DFT results

[AM05] tetragonal LaAuZn₂Ge(100) surface [I4mm], t_film = 6.3 Å (remark: doubtful: it includes the strain energy of another functional's geometry): specific surface energy = 1.40 J m-2